Q: What does HSE06 hybrid DFT give for an N dangling bond (backed by two Al and one Ga) with added F near the interface of Si3N4 on the polar faces of Al0.25Ga0.75N (1.0 Å into the Al0.25Ga0.75N from interface 2, the N face, (000-1), of Al0.25Ga0.75N against Si3N4) (remark: one site in one model; the site was built around H, so may be tight; a lower structure may be missing; the passivant doesn't stay bonded at the defect; the defect moves or rebonds away from this site; its depth differs with its charge; not checked against measurements)?
A: The binding energy (positive if bound) relative to interstitial F 6.0 Å into the Al0.25Ga0.75N (Fermi level at mid-gap of Al0.25Ga0.75N) is 1.61 eV and the binding energy (positive if bound) relative to interstitial F 6.0 Å into the Al0.25Ga0.75N (Fermi level at the CBM of Al0.25Ga0.75N) is 1.43 eV.